Relaxed structures from a DFT study of N2O adsorbed on Ru(0001) precovered with 1.9 (Cp) per nm²

They can include metastable forms and reference structures, such as a clean host or a free molecule. Learned potentials proposed many of the starting structures, and made any amorphous part.

A slab (C15H15N2ORu100), relaxed in rev-vdW-DF2 with the first 50 atoms held:
133
Lattice="13.5531 0 0 -6.7765 11.7373 0 0 0 22.5" pbc="T T F"
Ru 0 1.565 6
Ru 2.711 1.565 6
Ru 5.421 1.565 6
Ru 8.132 1.565 6
Ru 10.842 1.565 6
Ru -1.355 3.912 6
Ru 1.355 3.912 6
Ru 4.066 3.912 6
Ru 6.777 3.912 6
Ru 9.487 3.912 6
Ru -2.711 6.26 6
Ru 0 6.26 6
Ru 2.711 6.26 6
Ru 5.421 6.26 6
Ru 8.132 6.26 6
Ru -4.066 8.607 6
Ru -1.355 8.607 6
Ru 1.355 8.607 6
Ru 4.066 8.607 6
Ru 6.776 8.607 6
Ru -5.421 10.955 6
Ru -2.711 10.955 6
Ru 0 10.955 6
Ru 2.711 10.955 6
Ru 5.421 10.955 6
Ru 1.355 0.782 8.138
Ru 4.066 0.782 8.138
Ru 6.777 0.782 8.138
Ru 9.487 0.782 8.138
Ru 12.198 0.782 8.138
Ru 0 3.13 8.138
Ru 2.711 3.13 8.138
Ru 5.421 3.13 8.138
Ru 8.132 3.13 8.138
Ru 10.843 3.13 8.138
Ru -1.355 5.477 8.138
Ru 1.355 5.477 8.138
Ru 4.066 5.477 8.138
Ru 6.777 5.477 8.138
Ru 9.487 5.477 8.138
Ru -2.711 7.825 8.138
Ru 0 7.825 8.138
Ru 2.711 7.825 8.138
Ru 5.421 7.825 8.138
Ru 8.132 7.825 8.138
Ru -4.066 10.172 8.138
Ru -1.355 10.172 8.138
Ru 1.355 10.172 8.138
Ru 4.066 10.172 8.138
Ru 6.777 10.172 8.138
Ru 5.432 1.572 10.24
Ru 5.431 6.263 10.236
Ru -0.01 1.569 10.266
Ru 2.698 1.568 10.271
Ru 8.119 1.558 10.289
Ru 10.828 1.567 10.254
Ru -1.359 3.906 10.276
Ru 1.361 3.915 10.294
Ru 4.062 3.913 10.286
Ru 6.794 3.917 10.261
Ru 9.502 3.914 10.288
Ru -2.701 6.259 10.266
Ru -0.002 6.264 10.272
Ru 2.709 6.264 10.271
Ru 8.14 6.271 10.28
Ru -4.058 8.605 10.256
Ru -1.351 8.603 10.268
Ru 1.353 8.614 10.282
Ru 4.06 8.605 10.27
Ru 6.772 8.61 10.277
Ru -2.712 10.939 10.267
Ru -5.43 10.958 10.272
Ru -0.002 10.973 10.31
Ru 2.705 10.957 10.273
Ru 5.415 10.951 10.284
Ru 1.337 0.781 12.318
Ru 4.031 0.754 12.317
Ru 9.44 0.762 12.338
Ru 5.451 3.208 12.344
Ru 8.16 3.163 12.325
Ru 6.808 5.434 12.323
Ru -1.327 5.497 12.319
Ru 1.348 5.503 12.324
Ru 9.48 5.463 12.318
Ru -0.004 7.816 12.327
Ru 8.144 7.819 12.348
Ru -1.323 10.135 12.323
Ru 1.336 10.204 12.345
Ru 4.054 10.188 12.321
Ru 6.759 10.193 12.321
Ru 12.185 0.777 12.363
Ru 0.031 3.143 12.41
Ru 2.764 3.096 12.402
Ru 10.851 3.135 12.404
Ru 4.081 5.481 12.361
Ru -2.694 7.82 12.438
Ru 2.684 7.846 12.431
Ru 5.404 7.833 12.359
Ru -4.066 10.173 12.356
Ru 6.787 0.773 12.45
N 5.313 1.712 13.648
N 4.158 1.443 14.338
O 3.317 2.558 14.352
C 5.035 6.402 14.439
C -5.089 9.31 14.44
C 12.483 1.185 14.474
C 11.216 1.907 14.476
C -0.003 2.205 14.491
C 11.47 3.33 14.514
C -0.615 3.505 14.529
C 3.715 5.81 14.484
C 2.755 6.928 14.529
C -3.57 7.527 14.539
C 4.928 7.854 14.479
C 8.545 7.857 14.477
C 3.485 8.163 14.531
C -2.819 8.749 14.546
C -3.763 9.879 14.497
H 5.933 5.854 14.742
H 7.565 9.869 14.726
H 10.278 1.458 14.812
H 1.014 2.015 14.848
H 3.526 4.831 14.931
H 1.746 6.825 14.934
H 3.095 9.094 14.945
H -3.536 10.859 14.922
H 12.59 0.236 15.004
H 10.792 4.025 15.012
H -0.13 4.384 14.955
H -3.203 6.591 14.962
H 7.803 7.251 15.001
H 5.659 8.467 15.011
H -1.812 8.843 14.955

A slab (C15H15N2ORu100), relaxed in rev-vdW-DF2 with the first 50 atoms held:
133
Lattice="13.5531 0 0 -6.7765 11.7373 0 0 0 22.5" pbc="T T F"
Ru 0 1.565 6
Ru 2.711 1.565 6
Ru 5.421 1.565 6
Ru 8.132 1.565 6
Ru 10.842 1.565 6
Ru -1.355 3.912 6
Ru 1.355 3.912 6
Ru 4.066 3.912 6
Ru 6.777 3.912 6
Ru 9.487 3.912 6
Ru -2.711 6.26 6
Ru 0 6.26 6
Ru 2.711 6.26 6
Ru 5.421 6.26 6
Ru 8.132 6.26 6
Ru -4.066 8.607 6
Ru -1.355 8.607 6
Ru 1.355 8.607 6
Ru 4.066 8.607 6
Ru 6.776 8.607 6
Ru -5.421 10.955 6
Ru -2.711 10.955 6
Ru 0 10.955 6
Ru 2.711 10.955 6
Ru 5.421 10.955 6
Ru 1.355 0.782 8.138
Ru 4.066 0.782 8.138
Ru 6.777 0.782 8.138
Ru 9.487 0.782 8.138
Ru 12.198 0.782 8.138
Ru 0 3.13 8.138
Ru 2.711 3.13 8.138
Ru 5.421 3.13 8.138
Ru 8.132 3.13 8.138
Ru 10.843 3.13 8.138
Ru -1.355 5.477 8.138
Ru 1.355 5.477 8.138
Ru 4.066 5.477 8.138
Ru 6.777 5.477 8.138
Ru 9.487 5.477 8.138
Ru -2.711 7.825 8.138
Ru 0 7.825 8.138
Ru 2.711 7.825 8.138
Ru 5.421 7.825 8.138
Ru 8.132 7.825 8.138
Ru -4.066 10.172 8.138
Ru -1.355 10.172 8.138
Ru 1.355 10.172 8.138
Ru 4.066 10.172 8.138
Ru 6.777 10.172 8.138
Ru 5.433 1.572 10.24
Ru 5.43 6.263 10.237
Ru -0.009 1.569 10.265
Ru 2.698 1.569 10.271
Ru 8.119 1.558 10.289
Ru 10.828 1.567 10.254
Ru -1.359 3.906 10.276
Ru 1.361 3.915 10.295
Ru 4.062 3.913 10.287
Ru 6.793 3.918 10.261
Ru 9.502 3.914 10.289
Ru -2.702 6.26 10.267
Ru -0.002 6.264 10.272
Ru 2.71 6.264 10.273
Ru 8.139 6.27 10.28
Ru -4.058 8.604 10.255
Ru -1.35 8.603 10.268
Ru 1.353 8.614 10.282
Ru 4.059 8.606 10.267
Ru 6.773 8.61 10.275
Ru -2.712 10.938 10.267
Ru -5.43 10.957 10.272
Ru -0.002 10.973 10.31
Ru 2.705 10.958 10.273
Ru 5.415 10.951 10.282
Ru 1.336 0.78 12.318
Ru 4.031 0.753 12.317
Ru 9.44 0.761 12.337
Ru 5.45 3.205 12.343
Ru 8.158 3.163 12.325
Ru 6.806 5.434 12.322
Ru -1.329 5.497 12.319
Ru 1.349 5.502 12.323
Ru 9.479 5.462 12.318
Ru -0.004 7.815 12.327
Ru -1.322 10.133 12.324
Ru 1.335 10.204 12.345
Ru 4.054 10.189 12.321
Ru 6.756 10.191 12.322
Ru 6.787 0.772 12.45
Ru 12.184 0.778 12.362
Ru 0.03 3.143 12.409
Ru 2.763 3.094 12.401
Ru 10.849 3.136 12.406
Ru 4.08 5.479 12.371
Ru -2.695 7.819 12.438
Ru 2.684 7.846 12.429
Ru 5.404 7.833 12.354
Ru 8.143 7.819 12.352
Ru -4.065 10.173 12.35
N 5.312 1.712 13.65
N 4.158 1.441 14.339
O 3.314 2.554 14.352
C 4.998 6.345 14.447
C -5.112 9.279 14.438
C 12.46 1.198 14.473
C 11.2 1.937 14.479
C -0.016 2.206 14.491
C 11.472 3.355 14.516
C -0.611 3.514 14.529
C 3.658 5.807 14.494
C 2.738 6.96 14.532
C -3.547 7.535 14.543
C 4.947 7.804 14.473
C 8.56 7.83 14.483
C 3.517 8.165 14.525
C -2.828 8.777 14.543
C -3.798 9.882 14.49
H 7.529 9.818 14.719
H 10.258 1.498 14.816
H 1 2.004 14.846
H 5.875 5.768 14.756
H 3.432 4.833 14.934
H 1.73 6.898 14.943
H -1.822 8.898 14.944
H 3.163 9.115 14.928
H -3.596 10.865 14.921
H 12.556 0.25 15.008
H 10.802 4.062 15.008
H -0.115 4.386 14.955
H -3.156 6.612 14.973
H 7.829 7.203 14.997
H 5.694 8.387 15.016

A slab (C15H15N2ORu100), relaxed in rev-vdW-DF2 with the first 50 atoms held:
133
Lattice="13.5531 0 0 -6.7765 11.7373 0 0 0 22.5" pbc="T T F"
Ru 0 1.565 6
Ru 2.711 1.565 6
Ru 5.421 1.565 6
Ru 8.132 1.565 6
Ru 10.842 1.565 6
Ru -1.355 3.912 6
Ru 1.355 3.912 6
Ru 4.066 3.912 6
Ru 6.777 3.912 6
Ru 9.487 3.912 6
Ru -2.711 6.26 6
Ru 0 6.26 6
Ru 2.711 6.26 6
Ru 5.421 6.26 6
Ru 8.132 6.26 6
Ru -4.066 8.607 6
Ru -1.355 8.607 6
Ru 1.355 8.607 6
Ru 4.066 8.607 6
Ru 6.776 8.607 6
Ru -5.421 10.955 6
Ru -2.711 10.955 6
Ru 0 10.955 6
Ru 2.711 10.955 6
Ru 5.421 10.955 6
Ru 1.355 0.782 8.138
Ru 4.066 0.782 8.138
Ru 6.777 0.782 8.138
Ru 9.487 0.782 8.138
Ru 12.198 0.782 8.138
Ru 0 3.13 8.138
Ru 2.711 3.13 8.138
Ru 5.421 3.13 8.138
Ru 8.132 3.13 8.138
Ru 10.843 3.13 8.138
Ru -1.355 5.477 8.138
Ru 1.355 5.477 8.138
Ru 4.066 5.477 8.138
Ru 6.777 5.477 8.138
Ru 9.487 5.477 8.138
Ru -2.711 7.825 8.138
Ru 0 7.825 8.138
Ru 2.711 7.825 8.138
Ru 5.421 7.825 8.138
Ru 8.132 7.825 8.138
Ru -4.066 10.172 8.138
Ru -1.355 10.172 8.138
Ru 1.355 10.172 8.138
Ru 4.066 10.172 8.138
Ru 6.777 10.172 8.138
Ru 5.428 1.569 10.249
Ru 5.431 6.26 10.238
Ru -0.002 1.569 10.271
Ru 2.695 1.566 10.273
Ru 8.114 1.56 10.284
Ru 10.841 1.565 10.264
Ru -1.356 3.902 10.282
Ru 1.36 3.916 10.287
Ru 4.054 3.91 10.287
Ru 6.789 3.921 10.271
Ru 9.498 3.915 10.278
Ru -2.706 6.259 10.253
Ru -0.001 6.264 10.273
Ru 2.709 6.26 10.265
Ru 8.14 6.271 10.277
Ru -4.057 8.605 10.257
Ru -1.356 8.596 10.269
Ru 1.352 8.61 10.287
Ru 4.062 8.604 10.281
Ru 6.774 8.609 10.279
Ru -2.716 10.94 10.266
Ru -5.433 10.961 10.26
Ru 0.001 10.972 10.299
Ru 2.708 10.961 10.275
Ru 5.419 10.957 10.28
Ru 1.326 0.781 12.324
Ru 4.021 0.753 12.318
Ru 0.044 3.136 12.324
Ru 5.443 3.218 12.348
Ru 8.14 3.179 12.325
Ru 6.812 5.441 12.326
Ru -1.322 5.484 12.321
Ru 1.325 5.474 12.33
Ru 9.493 5.47 12.319
Ru -0.004 7.813 12.329
Ru 8.146 7.822 12.344
Ru -1.323 10.135 12.316
Ru 1.315 10.191 12.333
Ru 4.073 10.166 12.312
Ru 6.771 10.209 12.32
Ru 6.759 0.758 12.434
Ru 9.467 0.768 12.372
Ru 12.202 0.776 12.446
Ru 2.731 3.081 12.433
Ru 10.867 3.143 12.364
Ru 4.075 5.482 12.359
Ru -2.691 7.812 12.433
Ru 2.685 7.847 12.429
Ru 5.41 7.83 12.366
Ru -4.07 10.172 12.372
N 5.334 1.705 13.641
N 4.181 1.443 14.339
O 3.358 2.563 14.362
C 5.066 6.469 14.443
C 9.904 0.706 14.508
C 9.746 2.143 14.457
C 11.051 2.779 14.496
C 3.762 5.838 14.484
C 2.772 6.926 14.526
C -3.611 7.485 14.527
C 4.918 7.915 14.483
C 8.528 7.894 14.472
C 3.463 8.184 14.527
C -2.788 8.661 14.545
C -5.024 9.354 14.456
C -3.669 9.843 14.507
C 11.356 0.44 14.552
C 12.048 1.696 14.552
H 8.821 2.652 14.746
H 5.978 5.944 14.746
H 7.667 9.958 14.756
H 3.598 4.859 14.94
H -3.295 6.521 14.928
H 1.764 6.788 14.92
H -3.388 10.811 14.928
H 9.169 0.058 14.99
H -0.503 1.841 14.959
H 11.214 3.739 14.991
H 7.76 7.331 15.006
H 5.635 8.551 15.008
H -1.783 8.692 14.967
H 3.044 9.097 14.954
H 4.994 11.262 14.977

A slab (C15H15N2ORu100), relaxed in rev-vdW-DF2 with the first 50 atoms held:
133
Lattice="13.5531 0 0 -6.7765 11.7373 0 0 0 22.5" pbc="T T F"
Ru 0 1.565 6
Ru 2.711 1.565 6
Ru 5.421 1.565 6
Ru 8.132 1.565 6
Ru 10.842 1.565 6
Ru -1.355 3.912 6
Ru 1.355 3.912 6
Ru 4.066 3.912 6
Ru 6.777 3.912 6
Ru 9.487 3.912 6
Ru -2.711 6.26 6
Ru 0 6.26 6
Ru 2.711 6.26 6
Ru 5.421 6.26 6
Ru 8.132 6.26 6
Ru -4.066 8.607 6
Ru -1.355 8.607 6
Ru 1.355 8.607 6
Ru 4.066 8.607 6
Ru 6.776 8.607 6
Ru -5.421 10.955 6
Ru -2.711 10.955 6
Ru 0 10.955 6
Ru 2.711 10.955 6
Ru 5.421 10.955 6
Ru 1.355 0.782 8.138
Ru 4.066 0.782 8.138
Ru 6.777 0.782 8.138
Ru 9.487 0.782 8.138
Ru 12.198 0.782 8.138
Ru 0 3.13 8.138
Ru 2.711 3.13 8.138
Ru 5.421 3.13 8.138
Ru 8.132 3.13 8.138
Ru 10.843 3.13 8.138
Ru -1.355 5.477 8.138
Ru 1.355 5.477 8.138
Ru 4.066 5.477 8.138
Ru 6.777 5.477 8.138
Ru 9.487 5.477 8.138
Ru -2.711 7.825 8.138
Ru 0 7.825 8.138
Ru 2.711 7.825 8.138
Ru 5.421 7.825 8.138
Ru 8.132 7.825 8.138
Ru -4.066 10.172 8.138
Ru -1.355 10.172 8.138
Ru 1.355 10.172 8.138
Ru 4.066 10.172 8.138
Ru 6.777 10.172 8.138
Ru 10.818 1.584 10.246
Ru -1.347 8.601 10.241
Ru -0.01 1.577 10.257
Ru 2.726 1.576 10.261
Ru 5.424 1.575 10.287
Ru 8.127 1.573 10.259
Ru -1.346 3.911 10.297
Ru 1.337 3.91 10.282
Ru 4.079 3.924 10.261
Ru 6.786 3.921 10.27
Ru 9.48 3.917 10.28
Ru -2.709 6.257 10.272
Ru -0.004 6.255 10.286
Ru 2.711 6.252 10.288
Ru 5.427 6.266 10.276
Ru 8.138 6.268 10.286
Ru -4.064 8.602 10.258
Ru 1.359 8.608 10.276
Ru 4.069 8.6 10.255
Ru 6.775 8.619 10.288
Ru -5.42 10.947 10.278
Ru 5.401 10.943 10.272
Ru -2.712 10.953 10.278
Ru 0 10.958 10.285
Ru 2.715 10.96 10.259
Ru 1.394 0.813 12.318
Ru 4.076 0.775 12.306
Ru 6.783 0.823 12.317
Ru 12.174 0.773 12.298
Ru 8.163 3.149 12.335
Ru 10.812 3.155 12.325
Ru -1.347 5.454 12.34
Ru 1.304 5.496 12.337
Ru 4.074 5.511 12.347
Ru 6.832 5.498 12.337
Ru 9.485 5.457 12.334
Ru 0.02 7.791 12.326
Ru 2.707 7.803 12.327
Ru 5.464 7.85 12.333
Ru 8.1 7.829 12.331
Ru 1.346 10.174 12.336
Ru 9.5 0.793 12.42
Ru 0.001 3.112 12.436
Ru 2.748 3.143 12.372
Ru 5.439 3.129 12.401
Ru -2.704 7.81 12.353
Ru 4.041 10.143 12.405
Ru -4.063 10.169 12.412
Ru -1.363 10.178 12.37
Ru 6.764 10.209 12.393
N -0.109 0.199 13.741
N 0.677 1.066 14.376
O 0.149 2.355 14.364
C -1.659 8.916 14.443
C 8.632 0.084 14.506
C 10.05 0.298 14.547
C 3.368 2.921 14.525
C 4.845 2.98 14.533
C 2.879 4.268 14.489
C 5.219 4.37 14.489
C 4.013 5.193 14.479
C -2.928 8.201 14.475
C -3.981 9.227 14.51
C 2.892 9.719 14.481
C -1.903 10.344 14.489
C 1.587 10.378 14.464
C -3.371 10.526 14.521
C 3.928 10.711 14.534
H 1.868 4.542 14.804
H 6.194 4.748 14.808
H -0.724 8.443 14.756
H 3.024 8.681 14.801
H 7.903 0.813 14.867
H 2.788 2.095 14.936
H -4.988 9.031 14.883
H -3.864 11.409 14.931
H 10.523 1.18 14.979
H 5.46 2.217 15.012
H 3.979 6.162 14.982
H -3.033 7.243 14.987
H 0.738 9.945 14.993
H 4.917 10.539 14.959
H -1.226 11.04 14.988

A slab (C15H15N2ORu100), relaxed in rev-vdW-DF2 with the first 50 atoms held:
133
Lattice="13.5531 0 0 -6.7765 11.7373 0 0 0 22.5" pbc="T T F"
Ru 0 1.565 6
Ru 2.711 1.565 6
Ru 5.421 1.565 6
Ru 8.132 1.565 6
Ru 10.842 1.565 6
Ru -1.355 3.912 6
Ru 1.355 3.912 6
Ru 4.066 3.912 6
Ru 6.777 3.912 6
Ru 9.487 3.912 6
Ru -2.711 6.26 6
Ru 0 6.26 6
Ru 2.711 6.26 6
Ru 5.421 6.26 6
Ru 8.132 6.26 6
Ru -4.066 8.607 6
Ru -1.355 8.607 6
Ru 1.355 8.607 6
Ru 4.066 8.607 6
Ru 6.776 8.607 6
Ru -5.421 10.955 6
Ru -2.711 10.955 6
Ru 0 10.955 6
Ru 2.711 10.955 6
Ru 5.421 10.955 6
Ru 1.355 0.782 8.138
Ru 4.066 0.782 8.138
Ru 6.777 0.782 8.138
Ru 9.487 0.782 8.138
Ru 12.198 0.782 8.138
Ru 0 3.13 8.138
Ru 2.711 3.13 8.138
Ru 5.421 3.13 8.138
Ru 8.132 3.13 8.138
Ru 10.843 3.13 8.138
Ru -1.355 5.477 8.138
Ru 1.355 5.477 8.138
Ru 4.066 5.477 8.138
Ru 6.777 5.477 8.138
Ru 9.487 5.477 8.138
Ru -2.711 7.825 8.138
Ru 0 7.825 8.138
Ru 2.711 7.825 8.138
Ru 5.421 7.825 8.138
Ru 8.132 7.825 8.138
Ru -4.066 10.172 8.138
Ru -1.355 10.172 8.138
Ru 1.355 10.172 8.138
Ru 4.066 10.172 8.138
Ru 6.777 10.172 8.138
Ru 0.004 10.948 10.242
Ru -0.007 1.56 10.273
Ru 2.707 1.565 10.286
Ru 5.418 1.564 10.28
Ru 8.133 1.568 10.28
Ru 10.852 1.57 10.262
Ru -1.361 3.913 10.268
Ru 1.352 3.917 10.28
Ru 4.063 3.919 10.272
Ru 6.774 3.92 10.284
Ru 9.481 3.922 10.26
Ru -2.715 6.257 10.276
Ru -0.003 6.258 10.285
Ru 2.702 6.263 10.263
Ru 5.422 6.262 10.264
Ru 8.135 6.262 10.27
Ru -4.061 8.611 10.284
Ru -1.357 8.607 10.271
Ru 1.351 8.606 10.283
Ru 4.065 8.604 10.28
Ru 6.774 8.603 10.275
Ru -5.426 10.958 10.271
Ru -2.708 10.955 10.262
Ru 2.716 10.958 10.277
Ru 5.423 10.951 10.253
Ru 1.344 0.783 12.327
Ru 9.495 0.782 12.336
Ru 0.034 3.149 12.32
Ru 2.672 3.139 12.323
Ru 5.423 3.127 12.312
Ru 8.137 3.172 12.315
Ru -1.358 5.494 12.333
Ru 1.326 5.472 12.339
Ru 9.507 5.5 12.336
Ru -2.714 7.797 12.336
Ru 0.008 7.8 12.336
Ru 2.656 7.842 12.334
Ru 8.181 7.836 12.327
Ru 1.38 10.138 12.327
Ru -4.1 10.171 12.325
Ru 4.072 10.156 12.324
Ru 6.811 10.179 12.326
Ru 4.039 0.803 12.435
Ru 6.773 0.79 12.361
Ru 12.213 0.77 12.417
Ru 10.845 3.145 12.416
Ru 4.05 5.468 12.392
Ru 6.785 5.476 12.432
Ru 5.431 7.842 12.354
Ru -1.357 10.165 12.367
C -0.331 11.219 14.435
C 11.184 0.384 14.494
C 6.289 0.926 14.474
C 9.829 0.949 14.457
C 4.835 1.19 14.517
C 12.143 1.451 14.544
C 9.996 2.408 14.487
C 11.397 2.727 14.54
C 4.576 5.261 14.526
C 6.592 6.482 14.527
C 4.252 6.663 14.472
C 5.484 7.449 14.477
C -1.637 10.58 14.484
C -2.631 11.668 14.525
C 6.05 5.153 14.552
H 0.582 10.701 14.745
H 9.215 3.088 14.84
H 3.287 7.071 14.785
H 4.613 11.108 14.848
H 4.414 2.102 14.946
H 7.587 6.738 14.895
H -3.632 11.537 14.935
H 9.016 0.465 15.004
H -0.418 1.351 14.984
H 7.005 1.572 14.987
H -1.76 3.64 14.984
H 6.569 4.302 14.996
H 3.919 4.521 14.986
H 5.536 8.409 14.995
H -1.796 9.629 14.996
O 7.053 10.403 15.909
N -4.649 8.999 16.041
N -5.554 9.684 15.994

A slab (C15H15N2ORu100), relaxed in rev-vdW-DF2 with the first 50 atoms held:
133
Lattice="13.5531 0 0 -6.7765 11.7373 0 0 0 25" pbc="T T F"
Ru 0 1.565 6
Ru 2.711 1.565 6
Ru 5.421 1.565 6
Ru 8.132 1.565 6
Ru 10.842 1.565 6
Ru -1.355 3.912 6
Ru 1.355 3.912 6
Ru 4.066 3.912 6
Ru 6.777 3.912 6
Ru 9.487 3.912 6
Ru -2.711 6.26 6
Ru 0 6.26 6
Ru 2.711 6.26 6
Ru 5.421 6.26 6
Ru 8.132 6.26 6
Ru -4.066 8.607 6
Ru -1.355 8.607 6
Ru 1.355 8.607 6
Ru 4.066 8.607 6
Ru 6.776 8.607 6
Ru -5.421 10.955 6
Ru -2.711 10.955 6
Ru 0 10.955 6
Ru 2.711 10.955 6
Ru 5.421 10.955 6
Ru 1.355 0.782 8.138
Ru 4.066 0.782 8.138
Ru 6.777 0.782 8.138
Ru 9.487 0.782 8.138
Ru 12.198 0.782 8.138
Ru 0 3.13 8.138
Ru 2.711 3.13 8.138
Ru 5.421 3.13 8.138
Ru 8.132 3.13 8.138
Ru 10.843 3.13 8.138
Ru -1.355 5.477 8.138
Ru 1.355 5.477 8.138
Ru 4.066 5.477 8.138
Ru 6.777 5.477 8.138
Ru 9.487 5.477 8.138
Ru -2.711 7.825 8.138
Ru 0 7.825 8.138
Ru 2.711 7.825 8.138
Ru 5.421 7.825 8.138
Ru 8.132 7.825 8.138
Ru -4.066 10.172 8.138
Ru -1.355 10.172 8.138
Ru 1.355 10.172 8.138
Ru 4.066 10.172 8.138
Ru 6.777 10.172 8.138
Ru 5.433 1.559 10.245
Ru 0.001 1.568 10.263
Ru 2.709 1.566 10.263
Ru 8.132 1.565 10.266
Ru 10.842 1.572 10.275
Ru -1.355 3.913 10.261
Ru 1.354 3.909 10.281
Ru 4.065 3.91 10.275
Ru 6.776 3.912 10.286
Ru 9.482 3.916 10.273
Ru -2.721 6.27 10.252
Ru -0.004 6.258 10.279
Ru 2.707 6.262 10.28
Ru 5.419 6.267 10.279
Ru 8.131 6.267 10.284
Ru -4.066 8.606 10.278
Ru -1.355 8.607 10.273
Ru 1.352 8.609 10.281
Ru 4.058 8.617 10.265
Ru 6.776 8.609 10.263
Ru -5.427 10.952 10.279
Ru -2.707 10.952 10.281
Ru 0.001 10.955 10.274
Ru 2.707 10.956 10.287
Ru 5.412 10.957 10.278
Ru 1.342 0.789 12.319
Ru 6.821 0.765 12.34
Ru 9.472 0.769 12.333
Ru 12.205 0.77 12.321
Ru 8.13 3.127 12.33
Ru 1.38 5.514 12.319
Ru 4.041 5.496 12.326
Ru 6.81 5.451 12.32
Ru 9.461 5.489 12.331
Ru -2.694 7.848 12.328
Ru 0.007 7.846 12.336
Ru 2.682 7.819 12.336
Ru -1.345 10.138 12.337
Ru -4.031 10.16 12.318
Ru 1.355 10.17 12.345
Ru 4.017 10.204 12.342
Ru 4.073 0.771 12.353
Ru -0.022 3.14 12.422
Ru 2.703 3.133 12.428
Ru 5.433 3.13 12.37
Ru 10.823 3.114 12.358
Ru -1.357 5.503 12.361
Ru 5.408 7.811 12.367
Ru 8.139 7.822 12.438
Ru 6.79 10.191 12.37
C 5.113 1.78 14.44
C -2.461 4.54 14.444
C 3.814 1.127 14.474
C 2.805 2.202 14.507
C -0.925 2.774 14.54
C 11.192 3.095 14.495
C 4.939 3.22 14.491
C 3.484 3.471 14.525
C -0.181 4 14.532
C -1.135 5.125 14.488
C 7.288 7.487 14.549
C 5.842 7.776 14.496
C 5.707 9.219 14.45
C 7.022 9.832 14.499
C 8.002 8.73 14.551
H 10.187 5.086 14.731
H 4.793 9.745 14.747
H 6.034 1.278 14.754
H -0.556 1.83 14.944
H 1.809 2.045 14.925
H 3.668 0.176 14.99
H 10.44 2.467 14.975
H 5.654 3.87 14.998
H 0.816 4.11 14.956
H 3.064 4.382 14.956
H -0.932 6.079 14.977
H 7.686 6.557 14.956
H 5.103 7.142 14.991
H -4.545 8.853 14.953
H 7.197 10.785 15.003
O 10.055 0.034 16.452
N 2.095 11.685 16.544
N 0.966 11.605 16.628

A slab (C15H15N2ORu100), relaxed in rev-vdW-DF2 with the first 50 atoms held:
133
Lattice="13.5531 0 0 -6.7765 11.7373 0 0 0 25" pbc="T T F"
Ru 0 1.565 6
Ru 2.711 1.565 6
Ru 5.421 1.565 6
Ru 8.132 1.565 6
Ru 10.842 1.565 6
Ru -1.355 3.912 6
Ru 1.355 3.912 6
Ru 4.066 3.912 6
Ru 6.777 3.912 6
Ru 9.487 3.912 6
Ru -2.711 6.26 6
Ru 0 6.26 6
Ru 2.711 6.26 6
Ru 5.421 6.26 6
Ru 8.132 6.26 6
Ru -4.066 8.607 6
Ru -1.355 8.607 6
Ru 1.355 8.607 6
Ru 4.066 8.607 6
Ru 6.776 8.607 6
Ru -5.421 10.955 6
Ru -2.711 10.955 6
Ru 0 10.955 6
Ru 2.711 10.955 6
Ru 5.421 10.955 6
Ru 1.355 0.782 8.138
Ru 4.066 0.782 8.138
Ru 6.777 0.782 8.138
Ru 9.487 0.782 8.138
Ru 12.198 0.782 8.138
Ru 0 3.13 8.138
Ru 2.711 3.13 8.138
Ru 5.421 3.13 8.138
Ru 8.132 3.13 8.138
Ru 10.843 3.13 8.138
Ru -1.355 5.477 8.138
Ru 1.355 5.477 8.138
Ru 4.066 5.477 8.138
Ru 6.777 5.477 8.138
Ru 9.487 5.477 8.138
Ru -2.711 7.825 8.138
Ru 0 7.825 8.138
Ru 2.711 7.825 8.138
Ru 5.421 7.825 8.138
Ru 8.132 7.825 8.138
Ru -4.066 10.172 8.138
Ru -1.355 10.172 8.138
Ru 1.355 10.172 8.138
Ru 4.066 10.172 8.138
Ru 6.777 10.172 8.138
Ru 0 1.567 10.286
Ru 2.709 1.565 10.28
Ru 5.424 1.567 10.281
Ru 8.135 1.568 10.262
Ru 10.836 1.561 10.276
Ru -1.353 3.914 10.283
Ru 1.351 3.915 10.27
Ru 4.06 3.924 10.287
Ru 6.776 3.922 10.26
Ru 9.481 3.908 10.281
Ru -2.714 6.263 10.283
Ru -0.005 6.257 10.255
Ru 2.709 6.255 10.263
Ru 5.431 6.263 10.259
Ru 8.128 6.258 10.263
Ru -4.07 8.607 10.263
Ru -1.354 8.611 10.282
Ru 1.36 8.599 10.291
Ru 4.073 8.605 10.276
Ru 6.782 8.606 10.281
Ru 2.714 10.948 10.255
Ru -5.416 10.951 10.277
Ru -2.706 10.959 10.255
Ru 0.006 10.954 10.285
Ru 5.418 10.957 10.28
Ru 1.349 0.798 12.338
Ru 4.046 0.81 12.327
Ru 12.218 0.778 12.336
Ru -0.014 3.117 12.341
Ru 2.707 3.082 12.325
Ru 5.406 3.151 12.317
Ru 10.881 3.156 12.327
Ru -1.363 5.448 12.331
Ru 6.783 5.477 12.326
Ru 9.477 5.453 12.321
Ru -0.015 7.83 12.322
Ru 5.451 7.83 12.331
Ru 1.35 10.144 12.331
Ru -1.33 10.174 12.333
Ru 4.101 10.18 12.33
Ru 6.727 10.189 12.326
Ru 6.757 0.783 12.35
Ru 9.507 0.776 12.387
Ru 8.126 3.14 12.438
Ru 1.337 5.47 12.432
Ru 4.073 5.464 12.391
Ru -2.704 7.804 12.362
Ru 2.71 7.839 12.356
Ru 8.124 7.813 12.44
Ru -4.072 10.193 12.37
C -3.001 9.25 14.447
C 8.264 0.328 14.466
C 6.994 1.043 14.483
C 9.353 1.272 14.521
C 7.325 2.474 14.534
C 3.544 5.361 14.516
C 1.475 6.491 14.531
C 3.801 6.782 14.469
C 2.539 7.506 14.487
C -3.097 7.802 14.498
C -4.329 9.829 14.499
C 8.752 2.621 14.555
C 2.077 5.189 14.551
C 9.02 7.48 14.557
C 8.275 8.702 14.555
H -2.096 9.796 14.737
H 4.749 7.234 14.775
H 1.581 11.017 14.764
H 6.631 3.226 14.91
H 0.475 6.699 14.913
H 6.111 0.639 14.983
H 10.313 1.048 14.989
H 9.269 3.479 14.985
H 1.599 4.304 14.972
H 4.221 4.655 15.001
H 8.642 6.537 14.952
H -2.346 7.182 14.992
H 2.44 8.469 14.992
H 7.268 8.807 14.959
H -4.534 10.786 14.982
O -1.203 5.328 16.742
N -1.498 4.179 16.847
N -1.779 3.084 16.946
